compound, space group, system, theory, E(ε) − E(0) [meV/atom], "uniaxial stress (+ tensile, − compressive) [GPa]"
HfTiRuPtSb2, Cc, uniaxial strain ∥ [010]: +1.6%, PBEsol, 2.701, 2.751